According to Boltzmann equation in the hybrid HSE06, MgNi4O8 (magnesium nickel oxide) (R-3m) (remark: without scattering by spins, k-mesh untested) has a κ_L anisotropy (max/min) at room temperature from the HSE06 phonon BTE of 4.96, a κ_L along the lowest-κ direction at room temperature (HSE06, BTE) of 8.44 W/mK and a Tr(κ_ph)/3 at room temperature at the HSE06 level of 30.73 W/mK.